According to LAK + Boltzmann transport with a constant mean free path, B₂LaRh₃ (P6/mmm) (r2SCAN-relaxed structure) (remark: the same calculation in r2SCAN missed its lab check; so anisotropic that a polycrystal's value can lie far from the mean) has a 1/(e·abs(mean R_H)) at 295 K of 1.64 ×10²² cm⁻³ and a μ_H/λ at 295 K (mean free path λ in nm) of 3.52 cm² V⁻¹ s⁻¹.
At the PBEsol on r2SCAN geometries level, the recoil ejection of Br from the surface of surface obtained by adding 1.5 Br atoms per nm² to bare Cu(111) (primary knock-on atom Br in the topmost position, 3 Br–Cu bonds to the slab, directed along the normal toward vacuum, 0.66 nm² cell, 0 K) (remark: the same calculation in r2SCAN missed its lab check on differences between elements' cohesive energies) shows a frozen-geometry removal energy E_rem of neutral Br of 3.38 eV.